{"formula": "InP (F-43m) at a substitutional Mn doping level of 6.1×10²⁰ cm⁻³ (In-site dopant fraction x = 3.12%)", "case": "neutral dopant in a periodic supercell, lattice parameters fixed at undoped r2SCAN+rVV10 values, -43m site symmetry", "xc": "DFT (r2SCAN)", "remark": "not checked against measurements", "mean nearest-neighbor distance of Mn [Å]": 2.427, "displacement of Mn from the lattice site [Å]": 0.00, "magnetic moment per dopant [μB]": 4, "mean nearest-neighbor distance of the replaced atom in the undoped host [Å]": 2.549, "mean linear lattice strain if the cell were freed [%]": -0.201, "linear lattice strain per dopant density [Å³]": -3.28}